{"compound": "MgHgO2", "space_group": "R-3m", "method": "PBEsol", "lowest optical phonon frequency at Γ (imaginary shown as negative) [cm⁻¹]": 134.7, "mean clamped-ion dielectric constant": 5.399, "long-wavelength index of refraction (isotropic average)": 2.324, "optical birefringence (extraordinary minus ordinary)": 0.318}
{"compound": "rhombohedral Hf2PSe2", "space_group": "R-3m", "method": "BEEF-vdW", "lowest optical phonon frequency at Γ (imaginary shown as negative) [cm⁻¹]": 72.06}
{"compound": "monoclinic magnesium molybdate (MgMoO4)", "space_group": "C2/c", "method": "PET-OMat-S (machine-learned potential)", "lowest optical phonon frequency at Γ (imaginary shown as negative) [cm⁻¹]": -132.4}
{"compound": "hexagonal V3N", "space_group": "P6_322", "system": "on the lattice of W3N", "method": "HSE06", "lowest optical phonon frequency at Γ (imaginary shown as negative) [cm⁻¹]": -129.0}
{"compound": "trigonal WSTe", "space_group": "P3m1", "method": "rVV10", "lowest optical phonon frequency at Γ (imaginary shown as negative) [cm⁻¹]": 18.55}
{"compound": "tetragonal lithium oxide (Li2O)", "space_group": "P4_2/mnm", "method": "PBEsol", "lowest optical phonon frequency at Γ (imaginary shown as negative) [cm⁻¹]": 150.2, "average κL at room temperature [W/mK]": 18.74, "phonon thermal conductivity κph in the plane normal to c at room temperature [W/mK]": 15.09, "c-axis lattice thermal conductivity at room temperature [W/mK]": 26.04, "Tr(κL)/3 at room temperature with zero isotopic mass variance [W/mK]": 19.33}
{"compound": "Ag2GeTe2S", "space_group": "Cmc21", "method": "LDA", "lowest optical phonon frequency at Γ (imaginary shown as negative) [cm⁻¹]": 27.25}
{"compound": "tetragonal zinc cyanamide (ZnCN2)", "space_group": "I-4m2", "method": "PBEsol", "lowest optical phonon frequency at Γ (imaginary shown as negative) [cm⁻¹]": 184.2, "mean clamped-ion dielectric constant": 3.691, "long-wavelength index of refraction (isotropic average)": 1.921, "optical birefringence (extraordinary minus ordinary)": 0.659}